formula, case, method, remark, result
Ga_Si point defect close to the interface of amorphous SiO2 on amorphous InGaZnO4, "1.0 Å into the amorphous SiO2 from interface 2, at a site bonded to 4 O", HISS, one site in one model; involves a charge at which the stack's own anions bond to each other; the same calculation in HSE06 missed its lab check, defect effective U parameter centered on charge state 0 -0.96 eV
an Al vacancy near the interface of Al2O3 on Al0.25Ga0.75N(0001), "0.8 Å into the Al0.25Ga0.75N from interface 1, the Ga face, (0001), of Al0.25Ga0.75N against Al2O3, at a site bonded to 3 N + 1 O", DFT-r2SCAN, one site in one model; a broken-symmetry spin state; the same calculation in HSE06 missed its lab check, defect effective U parameter centered on charge state -1 0.78 eV
interstitial Cu near the interface of amorphous Al2O3 on amorphous InGaZnO4, "1.2 Å into the amorphous InGaZnO4 from interface 1, bonded to 4 O at charge +3, bonded to 3 O at charge +1", HISS, one site in one model; not converged with the cell's size, defect effective U parameter centered on charge state +2 2.34 eV
interstitial C near the interface of SiO2 on 4H-SiC(11-20), "6.3 Å into the 4H-SiC from interface 2, bonded to 1 C + 2 Si at charge +2, bonded to 1 C + 3 Si at charge -2", DFT-r2SCAN, one site in one model; the same calculation in HSE06 missed its lab check, defect effective U parameter centered on charge state +1 0.60 eV; defect effective U parameter centered on charge state 0 0.85 eV; defect effective U parameter centered on charge state -1 0.34 eV
vacant O site near the interface of orthorhombic-phase Hf0.5Zr0.5O2(100) on amorphous Al2O3, "2.9 Å into the amorphous Al2O3 from interface 2, at a site bonded to 3 Al", DFT-HSE06, one site in one model; a lower structure may be missing; this method missed its lab check, defect effective U parameter centered on charge state +1 -1.72 eV
Ge vacancy near the interface of HfO2/SiO2 on Si0.5Ge0.5(001) strained in-plane to Si, "1.7 Å into the Si0.5Ge0.5 from interface 1, the upper (001) face of Si0.5Ge0.5 against SiO2, at a site bonded to 4 Si", DFT-r2SCAN, one site in one model; a nearby site is lower; a lower state of another sort isn't counted; includes a wider rearrangement of the stack; not converged with the cell's size; the same calculation in HSE06 missed its lab check, defect effective U parameter centered on charge state -1 0.47 eV
interstitial O near the interface of amorphous HfO2 on amorphous InGa3Zn2O8, "5.9 Å into the amorphous InGa3Zn2O8 from interface 1, bonded to 1 Ga + 1 O + 1 Zn at charge 0, bonded to 3 Ga at charge -2", DFT-HSE06, one site in one model; includes a wider rearrangement of the stack; the defect moves or rebonds away from this site; not converged with the cell's size; its depth differs with its charge; this method missed its lab check, defect effective U parameter centered on charge state -1 -1.07 eV
interstitial oxygen near the interface between amorphous ZrO2 and the underlying amorphous Al2O3, "0.9 Å into the amorphous Al2O3 from interface 1, bonded to 2 Al + 1 Zr at charge +2, bonded to 3 Al at charge -2", DFT-HSE06, one site in one model; the defect moves or rebonds away from this site; not converged with the cell's size; its depth differs with its charge; this method missed its lab check, defect effective U parameter centered on charge state 0 2.13 eV; defect effective U parameter centered on charge state -1 -1.78 eV
"interstitial H near the SiO2/Si0.5Ge0.5(001) interface, with Si0.5Ge0.5 strained to match Si", "1.1 Å into the amorphous SiO2 from interface 2, bonded to 2 Si at charge +1, bonded to 1 Si at charge -1", TASK, one site in one model; its rebonding leaves an atom further out short of a bond; its depth differs with its charge; the same calculation in HSE06 missed its lab check, defect effective U parameter centered on charge state 0 0.21 eV
interstitially incorporated H close to where an amorphous HfO2 film meets a single layer of WS2, "0.4 Å into the monolayer WS2 from interface 2, bonded to 1 O at charge +1, bonded to 1 Hf at charge -1", r2SCAN+rVV10, one site in one model; the same calculation in HSE06 missed its lab check, defect effective U parameter centered on charge state 0 -4.05 eV
Mo vacancy (V_Mo) close to the interface between amorphous SiO2 and the underlying monolayer MoS2, "3.1 Å into the monolayer MoS2 from interface 2, at a site bonded to 6 S", HISS, one site in one model; includes a wider rearrangement of the stack; the carrier is trapped on other atoms nearby; not converged with the cell's size; the same calculation in HSE06 missed its lab check, defect effective U parameter centered on charge state 0 0.64 eV; defect effective U parameter centered on charge state -1 0.72 eV
V_Ga near the Al2SiO5/GaN(0001) interface, "1.5 Å into the GaN from interface 2, the N face, (000-1), of GaN against Al2SiO5, at a site bonded to 4 N", HISS, one site in one model; the defect moves or rebonds away from this site; the same calculation in HSE06 missed its lab check, defect effective U parameter centered on charge state +1 -0.15 eV; defect effective U parameter centered on charge state 0 -0.34 eV
interstitial oxygen near the interface between amorphous Al2O3 and the underlying amorphous In3GaZn2O8, "2.8 Å into the amorphous In3GaZn2O8 from interface 1, bonded to 1 In + 1 O + 1 Zn at charge +2, bonded to 1 Al + 2 In + 1 Zn at charge -2", DFT-HSE06, one site in one model; not converged with the cell's size; this method missed its lab check, defect effective U parameter centered on charge state +1 1.32 eV
N on O's site near the interface of amorphous Al2O3 on amorphous InGa3Zn2O8, "6.3 Å into the amorphous InGa3Zn2O8 from interface 1, at a site bonded to 1 Ga + 2 In + 1 Zn", HISS, one site in one model; includes a wider rearrangement of the stack; a lower state of another sort isn't counted; not converged with the cell's size; an unsure charge correction; its depth differs with its charge; the same calculation in HSE06 missed its lab check, defect effective U parameter centered on charge state +3 1.04 eV
P on Si's site near the interface of Si4O5N2 on Si(001), "1.6 Å into the amorphous Si4O5N2 from interface 2, at a site bonded to 1 N + 3 O", TASK, one site in one model; includes a wider rearrangement of the stack; the same calculation in HSE06 missed its lab check, defect effective U parameter centered on charge state 0 -0.08 eV
interstitial O in amorphous In-Zn-O with an In/Zn atomic ratio of 5/1, "at a site where it rests at charge 0 as a peroxide ion, with O bonded to In at 2.19 Å, In at 2.20 Å, In at 2.64 Å, and O bonded to In at 2.13 Å, In at 2.29 Å", DFT-r2SCAN, "a learned potential made the glass; not checked against measurements, and a related check on crystals missed; a single hole may be bound too weakly; one site in one model; includes a lasting rearrangement of the glass; a lower form of another sort isn't counted", effective correlation energy U -0.44 eV
interstitial H near the interface of HfO2 on Si(001), "0.6 Å into the amorphous HfO2 from interface 2, the lower (001) face of Si against HfO2, bonded to 1 O at charge +1, bonded to 1 Si at charge -1", HISS, one site in one model; the same calculation in HSE06 missed its lab check, defect effective U parameter centered on charge state 0 -1.89 eV
interstitial O in non-crystalline In2O3, "at a site where it rests at charge 0 as a peroxide ion, with O bonded to In at 2.15 Å, In at 2.40 Å, and O bonded to In at 2.20 Å, In at 2.23 Å, In at 2.26 Å", HSE06 (relaxed in HSE06), "a learned potential made the glass; not checked against measurements, and a related check on crystals missed; one site in one model; a lower form of another sort isn't counted", effective correlation energy U -1.30 eV
interstitial Si near the interface of HfO2/SiO2 on Si(001), "2.6 Å into the amorphous SiO2 from interface 1, the upper (001) face of Si against SiO2, bonded to 2 O at charge +2, bonded to 1 O + 2 Si at charge -2", TASK, one site in one model; includes a wider rearrangement of the stack; the defect moves or rebonds away from this site; the same calculation in HSE06 missed its lab check, defect effective U parameter centered on charge state 0 2.47 eV
Au on Si's site near the interface of pseudomorphic Si0.75Ge0.25 on Si(001), "2.0 Å into the Si from interface 1, at a site bonded to 4 Si", TASK, one site in one model, defect effective U parameter centered on charge state +1 0.34 eV; defect effective U parameter centered on charge state 0 0.28 eV; defect effective U parameter centered on charge state -1 0.59 eV
silicon monovacancy near the interface of Si2N2O with the (001) face of silicon, "3.5 Å into the Si from interface 1, at a site bonded to 4 Si", DFT-r2SCAN, one site in one model; a nearby site is lower; a lower state of another sort isn't counted; a broken-symmetry spin state; the same calculation in HSE06 missed its lab check, defect effective U parameter centered on charge state +1 0.21 eV; defect effective U parameter centered on charge state 0 0.65 eV; defect effective U parameter centered on charge state -1 0.33 eV; defect effective U parameter centered on charge state -2 0.28 eV
interstitial H close to the interface of Al2O3 on the As-terminated (001) surface of GaAs, "2.4 Å into the GaAs from interface 2, the lower As-terminated (001) face of GaAs against Al2O3, bonded to 1 As at charge +1, bonded to 1 Ga at charge -1", DFT-r2SCAN, one site in one model; its depth differs with its charge; the same calculation in HSE06 missed its lab check, defect effective U parameter centered on charge state 0 -1.97 eV
S_O defect near the amorphous HfO2/1L MoS2 interface, "1.4 Å into the amorphous HfO2 from interface 2, at a site bonded to 3 Hf", HISS, one site in one model; a nearby site is lower; a lower state of another sort isn't counted; includes a wider rearrangement of the stack; its depth differs with its charge; the same calculation in HSE06 missed its lab check, defect effective U parameter centered on charge state +3 -0.80 eV
O monovacancy near the interface of SnO(001) capped with amorphous Al2O3, "4.9 Å into the amorphous Al2O3 from interface 2, at a site bonded to 3 Al", HISS, one site in one model; a lower structure may be missing; the same calculation in HSE06 missed its lab check, defect effective U parameter centered on charge state +1 -1.08 eV